First-principles data

SnBiSbTe$_{4}$ (R$\bar{3}$m) | rVV10 | theoretical E$_{g}$ (direct) 0.234 eV